Formula	Space group	System	Functional	Cell volume per atom [Å^3/atom]
TiV3Co4Si4	Pm, no. 6	-0.8% uniaxial strain along [100]	GGA-PBEsol	11.9
ordered Zr0.5Ti0.5Ge	Pmma, no. 51	-	GGA-PBE	17.8
SrSnTe3	P63/mmc, no. 194	-	PBE+D3(BJ)	33.7
Mn3Se2	P4mm, no. 99	-	PET-OMat-S (machine-learned potential)	16.6